Computed values

Crystal & Case & Functional & Remark & Log10 of the uptake rate on Mo(110) over that on H-terminated SiC (250 °C) \\
\hline
bare Mo(110) versus 4H-SiC(0001), with one H on each top Si atom & initial uptake of MoO2Cl2 after the inhibitor aniline (100 Pa; a layer with a one-molecule gap in each cell wherever it stays), P$_{prec}$ = 10 Pa & transition-state theory on rev-vdW-DF2//r2SCAN+rVV10 (no better than guessing on published processes) & this method missed its lab check on sticking probabilities; first steps on ideal surfaces, not a film's selectivity; this approach missed its lab check on selectivity; uptake on Mo(110) may be too high & 13.7 \\